At the B3LYP-D4/C-PCM level, the second intermediate in the aqueous cleavage of the Si-O bond of Si(OH)3-OHf(OH)3 (a cluster model of a silicate of Hf) by OH⁻ (3 further explicit waters, etchant at 1 mol/L, associative path; at this point: adduct) shows a Si-O bond distance (bond to the leaving group) of 1.861 Å.
At the B3LYP-D4/C-PCM level, the second transition state in the aqueous cleavage of the Si-O bond of Si(OSiH3)2(NH2)-OSiH3 (a cluster model of silicon oxynitride) by HF (3 further explicit waters, etchant at 1 mol/L, associative path; at this point: Si-O forms) shows a Si-O bond distance (bond to the leaving group) of 1.702 Å, a magnitude of the imaginary vibrational frequency of 44 1/cm, a forming Si–O bond distance of 2.784 Å and an angle θ between the incipient bond and the bond to the leaving group (LG) of 77 degrees.
According to B3LYP-D4/C-PCM, the second transition state for H<sub>2</sub>SO<sub>4</sub>-assisted hydrolysis of the Si–O bond in the SiO<sub>2</sub> cluster model Si(OSiH<sub>3</sub>)(OH)<sub>2</sub>-OSiH<sub>3</sub> in aqueous solution (3 further explicit waters, etchant at 1 mol/L, its parts already together, associative path; at this point: 2 H transfers) has a Si-O bond distance (bond to the leaving group) of 1.888 Å and a magnitude of the imaginary vibrational frequency of 621 1/cm.
At the B3LYP-D4/C-PCM level, the first transition state in the aqueous cleavage of the Si-O bond of Si(OSi(OH)3)2F-OSi(OH)3 (a cluster model of SiO2) by water (3 further explicit waters, in pure water, associative path; at this point: Si-O forms) shows a Si-O bond distance (bond to the leaving group) of 1.654 Å, a magnitude of the imaginary vibrational frequency of 119 1/cm, a forming Si–O bond distance of 2.291 Å and an angle θ between the incipient bond and the bond to the leaving group (LG) of 177 degrees.
According to B3LYP-D4/C-PCM, the second intermediate in the aqueous cleavage of the Si-O bond of Si(OH)3-OAl(OH)2(H2O) (a cluster model of a silicate of Al) by H3PO4 (3 further explicit waters, etchant at 1 mol/L, associative path; at this point: adduct) has a Si-O bond distance (bond to the leaving group) of 1.837 Å.
At the B3LYP-D4/C-PCM level, the first intermediate in the aqueous cleavage of the Si-O bond of SiF3-OSi(OH)3 (a cluster model of SiO2) by HF with H3O⁺ (3 further explicit waters, etchant at 1 mol/L, its parts already together, associative path; at this point: adduct) shows a Si-O bond distance (bond to the leaving group) of 1.635 Å.
At the B3LYP-D4/C-PCM level, the third transition state in the aqueous cleavage of the Si-O bond of Si(OH)3-OSi(OH)3 (a cluster model of SiO2) by OH⁻ (6 further explicit waters, etchant at 1 mol/L, associative path; at this point: Si-O breaks) shows a Si-O bond distance (bond to the leaving group) of 2.278 Å and a magnitude of the imaginary vibrational frequency of 182 1/cm.
At the B3LYP-D4/C-PCM level, the second transition state in the aqueous cleavage of the Si-O bond of Si(CH3)2(OH)-OSiH3 (a cluster model of a low-k organosilicate) by HF2⁻ (3 further explicit waters, etchant at 1 mol/L, associative path; at this point: Si-O breaks and H transfer) shows a Si-O bond distance (bond to the leaving group) of 2.104 Å and a magnitude of the imaginary vibrational frequency of 135 1/cm.